Calculations on dinickel germanide in P6_3/mmc with HSE06 yield an electronic DOS in a window of about ±0.2 eV centered on the Fermi energy of 0.364 states/eV per atom.
Calculations on NiMnBaP2 in I-4m2 (+4.5% shear strain between [001] and [100]) with LAK yield an electronic DOS in a window of about ±0.2 eV centered on the Fermi energy of 0.373 states/eV per atom.
With LDA, we obtain for Hf2MnSe3S3 in Cm (on the lattice of Ti2MnSe3S3) an electronic DOS in a window of about ±0.2 eV centered on the Fermi energy of 0.230 states/eV per atom, a near-EF spin polarization of -36.92 % and a largest local magnetic moment (spin contribution) of 2.777 μB.
Calculations on CrNb3Zr2 in R-3m with r²SCAN yield an electronic DOS in a window of about ±0.2 eV centered on the Fermi energy of 1.473 states/eV per atom.